Q: What does CCSD(T)//PBE0-D3(BJ) give for the gas-phase reaction LaCp2Ph → LaCp2 + Ph (remark: not checked against measurements; a large T1 diagnostic)?
A: The bond dissociation enthalpy, ΔH_298 is 335.6 kJ mol⁻¹.

Q: What does r²SCAN-D4//PBE0-D3(BJ) give for the gas-phase reaction Si(iBu)(OMe)3 → Si(OMe)3 + iBu?
A: The bond dissociation enthalpy, ΔH_298 is 357.4 kJ mol⁻¹.